{"compound": "ferroelectric orthorhombic HfO₂", "method": "PBEsol", "remark": "doubtful: it includes the strain energy of another functional's geometry", "formation energy per atom [eV per atom]": -3.65, "lab value": "HfO2 (phase not stated): formation enthalpy = -1113.7 kJ/mol"}